K₂MgPbTe₄ (I-42m) / PET-OMAD-S (machine-learned potential) / lowest zone-center optical phonon frequency (negative if imaginary): 32.65 1/cm
In₂SSeTe (Cm) / r2SCAN / density ρ: 4.928 g/cm^3 / average nearest-neighbor distance ⟨d_NN⟩: 2.576 Å / cell length a: 13.63 Å / b-axis lattice constant: 4.187 Å / lattice constant c: 6.047 Å / conventional unit cell angle β: 113.9 deg